Calculated properties

w-AlN, Ge at the Al position next to Mg at the Al position, charge +1, spin 1/2, about Cs symmetry, nucleus: Al with 4 N at 1.87 to 1.91 Å, 1.91 Å from the atom with the most spin by PBEsol on HSE06 geometries → ²⁷Al quadrupolar coupling constant 4.25 MHz, net unpaired spin inside the atomic Voronoi polyhedron 0.001 electrons
alpha-Al2O3 (R-3c), Tc on Al's site, charge +3, spin 1/2, about C1 symmetry, nucleus: Al with 6 O at 1.79 to 2.11 Å, 2.91 Å from the atom with the most spin by r2SCAN on HSE06 geometries → ²⁷Al quadrupolar coupling constant -3.89 MHz, net unpaired spin inside the atomic Voronoi polyhedron 0.006 electrons